1. cubic Laves phase NaPt2(311) surface: r2SCAN meta-GGA electron work function 4.4 eV
2. VO2 (C2), (60-1) surface: r2SCAN meta-GGA electron work function 5.0 eV [measured: VO2 (P21/c): work function = 4.81 eV]